DFT results

| Crystal | Symmetry | System | Theory | Remark | Specific surface energy [J/m²] | measured |
|---|---|---|---|---|---|---|
| tetragonal SrMoO4 | - | (001) face, 12.2 Å film | PBE | - | 0.38 | - |
| NbMo | P2/m, no. 10 | (100) face, 9.3 Å film | WC | doubtful: it includes the strain energy of another functional's geometry | 3.03 | - |
| bcc Au | - | (001) face, 14.9 Å film | r2SCAN | doubtful: it includes the strain energy of another functional's geometry | 1.20 | Au (fcc, Fm-3m): mean surface energy = 1.4 J/m² |
| NiAs-type TiS | - | (10-10) face, 8.3 Å film | PBE | doubtful: it includes the strain energy of another functional's geometry | 1.13 | - |
| Ga3P2As | Imm2, no. 44 | (010) face, 5.9 Å film | PET-OMat-S (machine-learned potential) | - | 0.76 | - |
| NiFe | P-6m2, no. 187 | (11-20) face, 7.4 Å film | LDA | doubtful: it includes the strain energy of another functional's geometry | 3.02 | - |
| Sr2PbO4-type Cd2SnO4 | - | (010) face, 5.0 Å film | CHGNet 0.3.0+D3(BJ) (machine-learned potential) | - | 0.95 | - |
| Cu | Fm-3m | (111) surface, 8.4 Å film | PBEsol | - | 2.03 | Cu (Fm-3m): mean surface energy = 1.78 J/m² |
| TaWMo | I4mm | (100) surface, 6.4 Å film | EAM (force field) | - | 2.64 | - |
| zinc-blende GaN | F-43m, no. 216 | (110) face, 9.7 Å film | PBE | - | 1.71 | - |
| GaAl2PAs2 | Imm2, no. 44 | (100) face, 8.0 Å film | PBE | - | 0.70 | - |
| NiTeSe | P3m1, no. 156 | (11-20) face, 5.6 Å film | revPBE | - | 0.55 | - |
| alpha-quartz SiO2 | - | (0001) face, 5.5 Å film | PBE | - | 2.21 | SiO2 (quartz, P3121): mean surface energy = 0.78 J/m² (powder) |
| monoclinic CoGe | C2/m | (110) surface, 3.6 Å film | PBE | - | 1.40 | - |
| Na2Be2O3 | P21/c, no. 14 | (001) face, 7.4 Å film | PBEsol | - | 0.84 | - |
| Ga2Al2PN3 | Fmm2, no. 42 | (110) face, 7.2 Å film | SevenNet-l3i5 (machine-learned potential) | - | 1.38 | - |